First-principles data

| Crystal | Symmetry | Case | Theory | Energy relative to the unstrained cell [meV/atom] | Mean in-plane stress, positive in tension [GPa] |
|---|---|---|---|---|---|
| MgCdZn2O4 | Pmm2, #25 | biaxially strained by -2% in the (100) plane | MACE-MPA-0 (machine-learned potential) | 5.977 | -3.563 |